First-principles data

crystal	case	theory	remark	log10 of the molecular desorption rate constant in s⁻¹ at 150 °C	log10 of the molecular desorption rate constant in s⁻¹ at 250 °C	log10 of the molecular desorption rate constant in s⁻¹ at 350 °C
bare TiN(100)	tetrakis(dimethylamido)hafnium adsorbed on a full inhibitor layer of acetylacetone (enol) (bound by Hacac → C5H7O2* + ½ H2; 3.4 per nm²), 1.78 nm² cell	transition-state theory on optB88-vdW//r²SCAN+rVV10	not checked against measurements; its electronic state is in doubt; with estimated vibrations	9.7	11.5	12.7